Computed values

Within scalar-relativistic PBE0, a pair of neutral H and Br atoms in vacuum (lowest electronic state found, head-on collision, vs. center-of-mass energy) (remark: not checked against measurements) is found to have an internuclear separation at closest approach for E = 1 eV of 1.002 Å, an internuclear separation at closest approach for E = 3 eV of 0.951 Å, an internuclear separation at closest approach for E = 10 eV of 0.838 Å, an internuclear separation at closest approach for E = 30 eV of 0.679 Å, an internuclear separation at closest approach for E = 100 eV of 0.4686 Å and an internuclear separation at closest approach for E = 300 eV of 0.298 Å.

an isolated pair of neutral Br and Tl atoms (lowest electronic state found, head-on collision, by centre-of-mass energy) was studied in scalar-relativistic CCSD(T) (remark: not checked against measurements; lacks spin-orbit coupling, which matters here), where its internuclear separation at closest approach for E = 1 eV equals 1.953 Å, its internuclear separation at closest approach for E = 3 eV equals 1.877 Å, its internuclear separation at closest approach for E = 10 eV equals 1.709 Å, its internuclear separation at closest approach for E = 30 eV equals 1.484 Å and its internuclear separation at closest approach for E = 100 eV equals 1.203 Å.

a pair of neutral Si and Bi atoms in vacuum (lowest electronic state found, head-on collision, vs. center-of-mass energy) was studied in scalar-relativistic ωB97M-V (remark: not checked against measurements), where its internuclear separation at closest approach for E = 300 eV equals 0.841 Å, its internuclear separation at closest approach for E = 1000 eV equals 0.596 Å and its internuclear separation at closest approach for E = 3000 eV equals 0.4137 Å.

a pair of neutral Rh and Pt atoms in vacuum (lowest electronic state found, head-on collision, vs. center-of-mass energy) was studied in scalar-relativistic Hartree-Fock (remark: not checked against measurements), where its internuclear separation at closest approach for E = 300 eV equals 0.968 Å, its internuclear separation at closest approach for E = 1000 eV equals 0.737 Å and its internuclear separation at closest approach for E = 3000 eV equals 0.542 Å.

Within scalar-relativistic CCSD(T), a pair of neutral Mn and Zr atoms in vacuum (lowest electronic state found, head-on collision, vs. center-of-mass energy) (remark: not checked against measurements; less sure, as one determinant describes the pair poorly) is found to have an internuclear separation at closest approach for E = 1 eV of 1.688 Å, an internuclear separation at closest approach for E = 3 eV of 1.565 Å, an internuclear separation at closest approach for E = 10 eV of 1.389 Å and an internuclear separation at closest approach for E = 30 eV of 1.215 Å.

Within scalar-relativistic r²SCAN, a pair of neutral B and Cd atoms in vacuum (lowest electronic state found, head-on collision, vs. center-of-mass energy) (remark: not checked against measurements) is found to have an internuclear separation at closest approach for E = 1000 eV of 0.3918 Å and an internuclear separation at closest approach for E = 3000 eV of 0.2491 Å.

an isolated neutral Ge–Ge atom pair (lowest electronic state found, head-on collision, vs. center-of-mass energy) was studied in scalar-relativistic Hartree-Fock (remark: not checked against measurements), where its internuclear separation at closest approach for E = 1000 eV equals 0.582 Å and its internuclear separation at closest approach for E = 3000 eV equals 0.4048 Å.

Within scalar-relativistic CCSD(T), a pair of neutral Li and Ne atoms in vacuum (lowest electronic state found, head-on collision, vs. center-of-mass energy) (remark: not checked against measurements) is found to have an internuclear separation at closest approach for E = 1000 eV of 0.1731 Å and an internuclear separation at closest approach for E = 3000 eV of 0.0871 Å.

an isolated pair of neutral Ne and Cu atoms (lowest electronic state found, head-on collision, by centre-of-mass energy) was studied in scalar-relativistic ωB97M-V (remark: not checked against measurements), where its internuclear separation at closest approach for E = 1 eV equals 1.819 Å, its internuclear separation at closest approach for E = 3 eV equals 1.546 Å, its internuclear separation at closest approach for E = 10 eV equals 1.291 Å, its internuclear separation at closest approach for E = 30 eV equals 1.073 Å, its internuclear separation at closest approach for E = 100 eV equals 0.834 Å and its internuclear separation at closest approach for E = 300 eV equals 0.609 Å.

a pair of neutral Al and Tl atoms in vacuum (lowest electronic state found, head-on collision, vs. center-of-mass energy) was studied in scalar-relativistic MP2 (remark: not checked against measurements), where its internuclear separation at closest approach for E = 300 eV equals 0.823 Å.

Within scalar-relativistic Hartree-Fock, a pair of neutral Ba and Lu atoms in vacuum (lowest electronic state found, head-on collision, vs. center-of-mass energy) (remark: not checked against measurements) is found to have an internuclear separation at closest approach for E = 1 eV of 2.648 Å, an internuclear separation at closest approach for E = 3 eV of 2.373 Å, an internuclear separation at closest approach for E = 10 eV of 1.985 Å, an internuclear separation at closest approach for E = 30 eV of 1.642 Å, an internuclear separation at closest approach for E = 100 eV of 1.291 Å and an internuclear separation at closest approach for E = 300 eV of 1.010 Å.

a pair of neutral Pd and Ta atoms in vacuum (lowest electronic state found, head-on collision, vs. center-of-mass energy) was studied in scalar-relativistic LDA (remark: not checked against measurements; lacks spin-orbit coupling, which matters here), where its internuclear separation at closest approach for E = 1 eV equals 1.727 Å, its internuclear separation at closest approach for E = 3 eV equals 1.676 Å, its internuclear separation at closest approach for E = 10 eV equals 1.557 Å, its internuclear separation at closest approach for E = 30 eV equals 1.390 Å and its internuclear separation at closest approach for E = 100 eV equals 1.164 Å.

a pair of neutral Zn and In atoms in vacuum (lowest electronic state found, head-on collision, vs. center-of-mass energy) was studied in scalar-relativistic ωB97M-V (remark: not checked against measurements), where its internuclear separation at closest approach for E = 1 eV equals 2.175 Å, its internuclear separation at closest approach for E = 3 eV equals 1.947 Å, its internuclear separation at closest approach for E = 10 eV equals 1.657 Å, its internuclear separation at closest approach for E = 30 eV equals 1.389 Å, its internuclear separation at closest approach for E = 100 eV equals 1.114 Å and its internuclear separation at closest approach for E = 300 eV equals 0.874 Å.

Within scalar-relativistic MP2, a pair of neutral Ba and Au atoms in vacuum (lowest electronic state found, head-on collision, vs. center-of-mass energy) (remark: not checked against measurements) is found to have an internuclear separation at closest approach for E = 1 eV of 2.077 Å, an internuclear separation at closest approach for E = 3 eV of 1.980 Å, an internuclear separation at closest approach for E = 10 eV of 1.790 Å, an internuclear separation at closest approach for E = 30 eV of 1.557 Å, an internuclear separation at closest approach for E = 100 eV of 1.282 Å and an internuclear separation at closest approach for E = 300 eV of 1.037 Å.

a pair of neutral Mg and S atoms in vacuum (lowest electronic state found, head-on collision, vs. center-of-mass energy) was studied in scalar-relativistic ωB97M-V (remark: not checked against measurements), where its internuclear separation at closest approach for E = 1 eV equals 1.676 Å, its internuclear separation at closest approach for E = 3 eV equals 1.587 Å, its internuclear separation at closest approach for E = 10 eV equals 1.400 Å, its internuclear separation at closest approach for E = 30 eV equals 1.137 Å, its internuclear separation at closest approach for E = 100 eV equals 0.825 Å and its internuclear separation at closest approach for E = 300 eV equals 0.602 Å.

a pair of neutral Co and Ru atoms in vacuum (lowest electronic state found, head-on collision, vs. center-of-mass energy) was studied in scalar-relativistic LDA (remark: not checked against measurements), where its internuclear separation at closest approach for E = 1000 eV equals 0.600 Å and its internuclear separation at closest approach for E = 3000 eV equals 0.4246 Å.

Within scalar-relativistic r²SCAN, a pair of neutral Ar and W atoms in vacuum (lowest electronic state found, head-on collision, vs. center-of-mass energy) (remark: not checked against measurements; lacks spin-orbit coupling, which matters here) is found to have an internuclear separation at closest approach for E = 1 eV of 2.321 Å, an internuclear separation at closest approach for E = 3 eV of 1.996 Å, an internuclear separation at closest approach for E = 10 eV of 1.660 Å, an internuclear separation at closest approach for E = 30 eV of 1.383 Å and an internuclear separation at closest approach for E = 100 eV of 1.083 Å.

a pair of neutral Cl and Ta atoms in vacuum (lowest electronic state found, head-on collision, vs. center-of-mass energy) was studied in scalar-relativistic PBE0 (remark: not checked against measurements; lacks spin-orbit coupling, which matters here), where its internuclear separation at closest approach for E = 1 eV equals 1.709 Å, its internuclear separation at closest approach for E = 3 eV equals 1.652 Å, its internuclear separation at closest approach for E = 10 eV equals 1.518 Å, its internuclear separation at closest approach for E = 30 eV equals 1.323 Å and its internuclear separation at closest approach for E = 100 eV equals 1.060 Å.

Within scalar-relativistic PBE0, a pair of neutral K and Zr atoms in vacuum (lowest electronic state found, head-on collision, vs. center-of-mass energy) (remark: not checked against measurements) is found to have an internuclear separation at closest approach for E = 1000 eV of 0.557 Å and an internuclear separation at closest approach for E = 3000 eV of 0.3816 Å.

an isolated pair of neutral Sn and Bi atoms (lowest electronic state found, head-on collision, by centre-of-mass energy) was studied in scalar-relativistic CCSD(T) (remark: not checked against measurements), where its internuclear separation at closest approach for E = 300 eV equals 1.046 Å.

a pair of neutral Sr and W atoms in vacuum (lowest electronic state found, head-on collision, vs. center-of-mass energy) was studied in scalar-relativistic MP2 (remark: not checked against measurements), where its internuclear separation at closest approach for E = 300 eV equals 0.939 Å and its internuclear separation at closest approach for E = 1000 eV equals 0.695 Å.

a pair of neutral Ti and Pb atoms in vacuum (lowest electronic state found, head-on collision, vs. center-of-mass energy) was studied in scalar-relativistic ωB97M-V (remark: not checked against measurements), where its internuclear separation at closest approach for E = 300 eV equals 0.895 Å, its internuclear separation at closest approach for E = 1000 eV equals 0.652 Å and its internuclear separation at closest approach for E = 3000 eV equals 0.4638 Å.

Within scalar-relativistic r²SCAN, a pair of neutral Zr and Sn atoms in vacuum (lowest electronic state found, head-on collision, vs. center-of-mass energy) (remark: not checked against measurements; r2SCAN's free Zr atom has a configuration that isn't the lowest in CCSD(T)) is found to have an internuclear separation at closest approach for E = 1 eV of 2.085 Å, an internuclear separation at closest approach for E = 3 eV of 1.976 Å, an internuclear separation at closest approach for E = 10 eV of 1.769 Å, an internuclear separation at closest approach for E = 30 eV of 1.516 Å and an internuclear separation at closest approach for E = 100 eV of 1.212 Å.

an isolated pair of neutral Ni and Sn atoms (lowest electronic state found, head-on collision, by centre-of-mass energy) was studied in scalar-relativistic LDA (remark: not checked against measurements), where its internuclear separation at closest approach for E = 1 eV equals 1.712 Å, its internuclear separation at closest approach for E = 3 eV equals 1.654 Å, its internuclear separation at closest approach for E = 10 eV equals 1.520 Å, its internuclear separation at closest approach for E = 30 eV equals 1.333 Å, its internuclear separation at closest approach for E = 100 eV equals 1.089 Å and its internuclear separation at closest approach for E = 300 eV equals 0.855 Å.

Within scalar-relativistic Hartree-Fock, a pair of neutral Ge and Y atoms in vacuum (lowest electronic state found, head-on collision, vs. center-of-mass energy) (remark: not checked against measurements) is found to have an internuclear separation at closest approach for E = 1000 eV of 0.615 Å and an internuclear separation at closest approach for E = 3000 eV of 0.433 Å.

a pair of neutral Zn and Te atoms in vacuum (lowest electronic state found, head-on collision, vs. center-of-mass energy) was studied in scalar-relativistic MP2 (remark: not checked against measurements), where its internuclear separation at closest approach for E = 1 eV equals 1.903 Å, its internuclear separation at closest approach for E = 3 eV equals 1.791 Å, its internuclear separation at closest approach for E = 10 eV equals 1.594 Å, its internuclear separation at closest approach for E = 30 eV equals 1.365 Å, its internuclear separation at closest approach for E = 100 eV equals 1.104 Å and its internuclear separation at closest approach for E = 300 eV equals 0.881 Å.

an isolated pair of neutral Al and Rb atoms (lowest electronic state found, head-on collision, by centre-of-mass energy) was studied in scalar-relativistic PBE0 (remark: not checked against measurements), where its internuclear separation at closest approach for E = 1 eV equals 2.332 Å, its internuclear separation at closest approach for E = 3 eV equals 2.042 Å, its internuclear separation at closest approach for E = 10 eV equals 1.669 Å, its internuclear separation at closest approach for E = 30 eV equals 1.350 Å, its internuclear separation at closest approach for E = 100 eV equals 1.013 Å and its internuclear separation at closest approach for E = 300 eV equals 0.728 Å.

a pair of neutral Ge and I atoms in vacuum (lowest electronic state found, head-on collision, vs. center-of-mass energy) was studied in scalar-relativistic MP2 (remark: not checked against measurements), where its internuclear separation at closest approach for E = 1 eV equals 1.923 Å, its internuclear separation at closest approach for E = 3 eV equals 1.843 Å, its internuclear separation at closest approach for E = 10 eV equals 1.670 Å, its internuclear separation at closest approach for E = 30 eV equals 1.441 Å, its internuclear separation at closest approach for E = 100 eV equals 1.150 Å and its internuclear separation at closest approach for E = 300 eV equals 0.904 Å.

Within scalar-relativistic LDA, a pair of neutral Cr and Ag atoms in vacuum (lowest electronic state found, head-on collision, vs. center-of-mass energy) (remark: not checked against measurements) is found to have an internuclear separation at closest approach for E = 1000 eV of 0.602 Å and an internuclear separation at closest approach for E = 3000 eV of 0.4207 Å.

Within scalar-relativistic r²SCAN, a pair of neutral Te and Xe atoms in vacuum (lowest electronic state found, head-on collision, vs. center-of-mass energy) (remark: not checked against measurements) is found to have an internuclear separation at closest approach for E = 1 eV of 2.660 Å, an internuclear separation at closest approach for E = 3 eV of 2.268 Å, an internuclear separation at closest approach for E = 10 eV of 1.956 Å, an internuclear separation at closest approach for E = 30 eV of 1.661 Å, an internuclear separation at closest approach for E = 100 eV of 1.320 Å and an internuclear separation at closest approach for E = 300 eV of 1.027 Å.

Within scalar-relativistic CCSD(T), a pair of neutral P and Ge atoms in vacuum (lowest electronic state found, head-on collision, vs. center-of-mass energy) (remark: not checked against measurements) is found to have an internuclear separation at closest approach for E = 1000 eV of 0.4917 Å and an internuclear separation at closest approach for E = 3000 eV of 0.3253 Å.

a pair of neutral As and Hg atoms in vacuum (lowest electronic state found, head-on collision, vs. center-of-mass energy) was studied in scalar-relativistic CCSD(T) (remark: not checked against measurements), where its internuclear separation at closest approach for E = 1 eV equals 2.268 Å, its internuclear separation at closest approach for E = 3 eV equals 1.979 Å, its internuclear separation at closest approach for E = 10 eV equals 1.702 Å, its internuclear separation at closest approach for E = 30 eV equals 1.448 Å, its internuclear separation at closest approach for E = 100 eV equals 1.174 Å and its internuclear separation at closest approach for E = 300 eV equals 0.937 Å.